We ran DFT-HSE06 on antisite nitrogen on the silicon sublattice in beta-silicon nitride (total magnetic moment 0 μB for q = -3 and 1 μB for q = -4, metastable configuration at q = -3) (remark: a lower electronic state was found; one charge is never the lowest (negative U); the same atoms are lower as another defect; an unsure charge correction; one vibration describes it poorly; such barriers missed their lab check, and real ones can be far lower) and found that its classical barrier for electron capture at charge state -3 (configuration-coordinate diagram) is 0.37 eV.
When La on Hf's site next to a vacancy of O in monoclinic HfO2 in P21/c (on the O site with 3 Hf neighbours at a mean 2.08 Å, net spin 0 μB at charge +1 and 1 μB at charge 0) is calculated with DFT-HSE06 (remark: from an extrapolated curve; such barriers missed their lab check, and real ones can be far lower), the classical barrier for electron capture at charge state +1 (configuration-coordinate diagram) is 0.05 eV.